{"compound": "ScWN3", "space_group": "R3c", "system": "(10-14) surface", "method": "DFT (r2SCAN)", "remark": "may be polar", "γ_surf [J/m^2]": 2.3}
{"compound": "Ge2TeSe", "space_group": "R3m", "system": "(10-17) face", "method": "r2SCAN+rVV10", "γ_surf [J/m^2]": 0.4}